Computed values

Crystal, System, Method, Remark, Energy relative to the wurtzite phase [meV per formula unit]
"layered hexagonal ZnO co-doped with 16.7 cat% Li and 16.7 cat% Al, held flat", "stress-free, Zn₃₂Li₈Al₈O₄₈ SQS supercell, one configuration", DFT (PBEsol), not checked against measurements, 71.7